[HSE06 (relaxed in HSE06)] H_i in a-InGaZnO4 (quench rate 270 K/ps), 168-atom sample no. 6, Fermi level at the conduction band minimum, against ½H2 (remark: a learned potential made the glass; not checked against measurements): defect formation energy at the lowest-energy site, q = +1 = -1.17 eV, formation energy at the most stable site in charge state -1 (hydride only at charge -1) = 0.69 eV